Calculated properties

r2SCAN+rVV10//rev-vdW-DF2 predicts that P adlayer on the mixed Al/Ru-terminated RuAl(110) surface (lateral cell area: 1.01 nm²) (remark: not checked against measurements; the slab's lower magnetic state isn't used) has an average formation energy per adsorbed species at 1.0 per square nanometre, relative to PH3 and H2 in the gas phase of -2.21 eV, an average formation energy per adsorbed species at 3.9 per square nanometre, relative to PH3 and H2 in the gas phase of -2.22 eV, an average formation energy per adsorbed species at 5.9 per square nanometre, relative to PH3 and H2 in the gas phase of -1.84 eV, an average formation energy per adsorbed species at 7.9 per square nanometre, relative to PH3 and H2 in the gas phase of -1.62 eV, an average formation energy per adsorbed species at 9.9 per square nanometre, relative to PH3 and H2 in the gas phase of -1.48 eV and an average formation energy per adsorbed species at 11.8 per square nanometre, relative to PH3 and H2 in the gas phase of -1.31 eV.

r2SCAN+rVV10//rev-vdW-DF2 gives an adlayer of atomic C on Al/Cu-terminated η2-CuAl(001) (axes b < c < a) (1.23 nm² cell) (remark: not checked against measurements) an average formation energy per adsorbed species at 0.8 per square nanometre, relative to CH4 and H2 in the gas phase of 2.75 eV.

RPBE//rev-vdW-DF2 predicts that an adlayer of Al(CH3) on Al-terminated D023-ZrAl3(110) (lateral cell area: 1.47 nm²) (remark: not checked against measurements) has an integral formation energy per adsorbate at 10.9 nm⁻², Al(s)/CH4(g)/H2(g) references of 1.02 eV.

r2SCAN+rVV10//rev-vdW-DF2 predicts that an adlayer of BH on Rh(100) (1.16 nm² cell) has an average formation energy per adsorbed species at 16.3 per square nanometre, relative to BH3 and H2 in the gas phase of -2.11 eV, an average formation energy per adsorbed species at 21.5 per square nanometre, relative to BH3 and H2 in the gas phase of -1.80 eV and an average formation energy per adsorbed species at 23.2 per square nanometre, relative to BH3 and H2 in the gas phase of -1.68 eV.

r2SCAN+rVV10//rev-vdW-DF2 gives Al(CH3) adlayer on the Ir(100) surface (lateral cell area: 1.19 nm²) (remark: not checked against measurements) an integral formation energy per adsorbate at 0.8 nm⁻², Al(s)/CH4(g)/H2(g) references of -2.45 eV, an integral formation energy per adsorbate at 6.7 nm⁻², Al(s)/CH4(g)/H2(g) references of -2.62 eV, an integral formation energy per adsorbate at 8.4 nm⁻², Al(s)/CH4(g)/H2(g) references of -2.37 eV, an integral formation energy per adsorbate at 9.2 nm⁻², Al(s)/CH4(g)/H2(g) references of -2.20 eV and an integral formation energy per adsorbate at 10.1 nm⁻², Al(s)/CH4(g)/H2(g) references of -2.08 eV.

RPBE//rev-vdW-DF2 predicts that CH2CHCH2 adlayer on Al-terminated NiAl(100) (lateral cell area: 1.0 nm²) (remark: not checked against measurements; a forced packing, past saturation) has an average formation energy per adsorbed species at 7.0 per square nanometre, relative to CH4 and H2 in the gas phase of 3.83 eV.